Calculated properties

compound	symmetry	method	result
Fe(H₂PO₄)₂·2H₂O	P2₁/c	r2SCAN+U+rVV10	m*_DOS (electrons) 23 m₀; effective conduction band density of states (300 K) 2.8e+21 per cm³; splitting between the lowest CB and the next like-spin CB 0.07 eV; m*_DOS,h 21 m₀; 300 K effective density of valence-band states NV 2.5e+21 per cm³; ΔE to next VB (same spin) 1.42 eV
Cs2LuP2S7	C2	r2SCAN+rVV10	m*_DOS (electrons) 2.0 m₀; effective conduction band density of states (300 K) 7e+19 per cm³; energy separation between the two lowest conduction bands 0.10 eV; effective mass of a hole (m*h) 1.5 m₀; m*_DOS,h 2.3 m₀; 300 K effective density of valence-band states NV 8.7e+19 per cm³
CaCmV₂O₆	Pc	r2SCAN+U	m*_DOS (electrons) 2.5 m₀; effective conduction band density of states (300 K) 9.7e+19 per cm³; splitting between the lowest CB and the next like-spin CB 0.00 eV; energy of the opposite-spin conduction band minimum above the CBM 0.66 eV; effective mass of a hole (m*h) 4.2 m₀; m*_DOS,h 5.5 m₀
Au2 F7 Rb1	C2/c	r²SCAN	m*_DOS (electrons) 11 m₀; effective conduction band density of states (300 K) 9e+20 per cm³; energy separation between the two lowest conduction bands 0.06 eV; effective mass of a hole (m*h) 4.9 m₀; m*_DOS,h 4.9 m₀; 300 K effective density of valence-band states NV 2.7e+20 per cm³
Cs2 F2 O5 U2	C2/m	r2SCAN+U	m*_DOS (electrons) 6.6 m₀; effective conduction band density of states (300 K) 4.3e+20 per cm³; splitting between the lowest CB and the next like-spin CB 0.10 eV; effective mass of a hole (m*h) 42 m₀; m*_DOS,h 24 m₀; 300 K effective density of valence-band states NV 2.9e+21 per cm³
Cd1 Na4 O12 Si4 Zn1	C2	r²SCAN	m*_DOS (electrons) 0.53 m₀; effective conduction band density of states (300 K) 9.7e+18 per cm³; energy separation between the two lowest conduction bands 1.38 eV; effective mass of a hole (m*h) 6.5 m₀; m*_DOS,h 8.5 m₀; 300 K effective density of valence-band states NV 6.2e+20 per cm³
tetragonal KCrF₃	-	r2SCAN+U	m*_DOS (electrons) 6.8 m₀; effective conduction band density of states (300 K) 4.5e+20 per cm³; splitting between the lowest CB and the next like-spin CB 0.00 eV; effective mass of a hole (m*h) 5.5 m₀; m*_DOS,h 13 m₀; 300 K effective density of valence-band states NV 1.2e+21 per cm³
Cr2 Mn3 O24 P6 Ti1	P1	r2SCAN+U	m*_DOS (electrons) 1.4 m₀; effective conduction band density of states (300 K) 4.1e+19 per cm³; splitting between the lowest CB and the next like-spin CB 0.44 eV; energy of the opposite-spin conduction band minimum above the CBM 0.71 eV; m*_DOS,h 13 m₀; 300 K effective density of valence-band states NV 1.1e+21 per cm³
Rb3KSb2O5	Cm	r²SCAN	m*_DOS (electrons) 2.4 m₀; effective conduction band density of states (300 K) 9.6e+19 per cm³; energy separation between the two lowest conduction bands 0.17 eV; effective mass of a hole (m*h) 6.6 m₀; m*_DOS,h 6.3 m₀; 300 K effective density of valence-band states NV 4e+20 per cm³
Ga4NbO8	C2/m	r²SCAN	m*_DOS (electrons) 8.0 m₀; effective conduction band density of states (300 K) 5.6e+20 per cm³; splitting between the lowest CB and the next like-spin CB 0.05 eV; effective mass of a hole (m*h) 0.87 m₀; m*_DOS,h 6.4 m₀; 300 K effective density of valence-band states NV 4e+20 per cm³
Br3 V1	C2/c	r2SCAN+U+rVV10	m*_DOS (electrons) 23 m₀; effective conduction band density of states (300 K) 2.8e+21 per cm³; splitting between the lowest CB and the next like-spin CB 0.00 eV; effective mass of a hole (m*h) 5.3 m₀; m*_DOS,h 7.5 m₀; 300 K effective density of valence-band states NV 5.1e+20 per cm³
Cl6 Rb1 Tl2 V1	R-3	r2SCAN+U+rVV10	m*_DOS (electrons) 4.0 m₀; effective conduction band density of states (300 K) 2e+20 per cm³; splitting between the lowest CB and the next like-spin CB 1.55 eV; energy of the opposite-spin conduction band minimum above the CBM 1.22 eV; effective mass of a hole (m*h) 5.1 m₀; m*_DOS,h 7.5 m₀
Ba4TeSeS2	P2/m	r2SCAN+rVV10	m*_DOS (electrons) 0.92 m₀; effective conduction band density of states (300 K) 2.2e+19 per cm³; energy separation between the two lowest conduction bands 0.01 eV; effective mass of a hole (m*h) 0.80 m₀; m*_DOS,h 0.99 m₀; 300 K effective density of valence-band states NV 2.5e+19 per cm³
NaBN2H6	P21/c	r²SCAN	m*_DOS (electrons) 2.2 m₀; effective conduction band density of states (300 K) 8.4e+19 per cm³; energy separation between the two lowest conduction bands 0.35 eV; effective mass of a hole (m*h) 10 m₀; m*_DOS,h 14 m₀; 300 K effective density of valence-band states NV 1.4e+21 per cm³
C₂₄H₂₆N₂O₁₈	P-1	r2SCAN+rVV10	m*_DOS (electrons) 6.6 m₀; effective conduction band density of states (300 K) 4.3e+20 per cm³; energy separation between the two lowest conduction bands 0.06 eV; m*_DOS,h 20 m₀; 300 K effective density of valence-band states NV 2.3e+21 per cm³; valence-band separation Ev1 − Ev2 0.12 eV
C6H8N2S4	P21/c	r2SCAN+rVV10	m*_DOS (electrons) 1.8 m₀; effective conduction band density of states (300 K) 6e+19 per cm³; energy separation between the two lowest conduction bands 0.11 eV; effective mass of a hole (m*h) 4.4 m₀; m*_DOS,h 9.2 m₀; 300 K effective density of valence-band states NV 7e+20 per cm³